Computed values

ordered InTe0.5Se0.5 [P3m1], two-dimensional (2D) nanosheet, 3L / HSE06@PBE (remark: doubtful) / EA: 4.54 eV